First-principles data

compound; symmetry; method; ratio of coherence conductivity κc to total lattice thermal conductivity κL at 300 K (BTE with the r2SCAN functional) [%]; r2SCAN Boltzmann-transport lattice thermal conductivity anisotropy (highest/lowest direction) at 300 K; worst-direction phonon thermal conductivity kph at 300 K (Boltzmann transport, r2SCAN) [W/(m K)]; average phonon broadening relative to mode frequency at 300 K from the BTE with the r2SCAN functional [%]; average κ_lat (r2SCAN+vdW, 300 K) [W/(m K)]
Sr4BiAsO; I4mm; Boltzmann equation in r2SCAN+rVV10; 6.27; 1.36; 1.53; 2.90; 1.9